| formula | space group | system | functional | result |
|---|---|---|---|---|
| In3Al2P4Sb | R3m | on the lattice of In3Ga2P4Sb | GGA-PBEsol | lowest optical phonon at the zone centre (negative if imaginary) 28.06 cm⁻¹ |
| MgYNO | P4/mmm, No. 123 | - | GGA-PBEsol | lowest optical phonon at the zone centre (negative if imaginary) -54.56 cm⁻¹ |
| Ga₄BP₅ | I4̄m2, No. 119 | - | r²SCAN | lowest optical phonon at the zone centre (negative if imaginary) 86.00 cm⁻¹; mean lattice thermal conductivity at 300 K 33.74 W/(m K); lattice thermal conductivity across the c axis at 300 K 37.04 W/(m K); mean lattice thermal conductivity at 300 K with a single isotope of each element 35.51 W/(m K) |
| WPd2 | I4/mmm | - | GGA-PBEsol | lowest optical phonon at the zone centre (negative if imaginary) 110.1 cm⁻¹ |
| Au₂CrO₂ | P3̄m1, No. 164 | (0001) plane strained biaxially by +1% | r²SCAN | lowest optical phonon at the zone centre (negative if imaginary) 18.81 cm⁻¹ |
| Y3PdAg2 | P-3m1 | on the lattice of Y3PdZn2 | HSE12s | lowest optical phonon at the zone centre (negative if imaginary) 44.77 cm⁻¹ |
| Ag₂AuSbTe₄ | I4̄2m, No. 121 | - | GGA-PBEsol | lowest optical phonon at the zone centre (negative if imaginary) 27.32 cm⁻¹ |
| HfPbGe₂O₈ | P2/m, No. 10 | - | r²SCAN | lowest optical phonon at the zone centre (negative if imaginary) 89.92 cm⁻¹; mean lattice thermal conductivity at 300 K 13.93 W/(m K); mean lattice thermal conductivity at 300 K with a single isotope of each element 14.02 W/(m K) |
| Na₂CuAs | Cmcm, No. 63 | uniaxial strain ε = -1% along [001] | SevenNet-l3i5 (machine-learned potential) | lowest optical phonon at the zone centre (negative if imaginary) 83.94 cm⁻¹ |
| ordered KMg₀.₅Cd₀.₅Bi | P4̄m2, No. 115 | - | r²SCAN | lowest optical phonon at the zone centre (negative if imaginary) 41.12 cm⁻¹ |
| MgZrTiO₅ | Cmc2₁, No. 36 | at 2 GPa | r²SCAN | lowest optical phonon at the zone centre (negative if imaginary) 99.33 cm⁻¹; mean electronic relative permittivity 4.157; long-wavelength refractive index (mean over directions) 2.039 |
| H3S2 | P1 | at 1.5 GPa | HSE06+D3 | lowest optical phonon at the zone centre (negative if imaginary) 53.44 cm⁻¹ |
| 3R-MoSe₂ | - | uniaxial strain ε = +0.5% along [11̄00] | r2SCAN+D3(BJ) | lowest optical phonon at the zone centre (negative if imaginary) 170.6 cm⁻¹ |
| CdZn₅S₄Se₂ | P3m1, No. 156 | at 0.5 GPa | r²SCAN | lowest optical phonon at the zone centre (negative if imaginary) 31.00 cm⁻¹; mean electronic relative permittivity 5.763; long-wavelength refractive index (mean over directions) 2.401 |
| TiIrZnAl | F4̄3m, No. 216 | - | rVV10 | lowest optical phonon at the zone centre (negative if imaginary) 120.5 cm⁻¹ |
| KInS | P2₁/m, No. 11 | - | r²SCAN | lowest optical phonon at the zone centre (negative if imaginary) 51.88 cm⁻¹ |